Simulation summary

RaSr2PdO5 (space group Immm, no. 71), ε_[010] = -1.6%, uniaxial / r2SCAN meta-GGA / lattice parameter along the a axis: 3.998 Å / b: 5.936 Å / c: 11.77 Å / density: 6.986 g/cc / avg. NN distance rNN: 2.234 Å / minimum first-shell distance around Ra: 2.968 Å
GeSi4 (space group I-4m2) / DFT (PBEsol) / cell volume per atom: 20.5 Å³/atom
MoRu2Zn (space group Fm-3m, no. 225) / HSE06 hybrid DFT / cell volume per atom: 13.8 Å³/atom
V3HfCN3 (space group P4/mmm, no. 123) / rVV10 (remark: doubtful) / density of states within about 0.2 eV of the Fermi energy: 0.805 states/eV per atom / maximum site-projected spin moment: 1.041 Bohr magnetons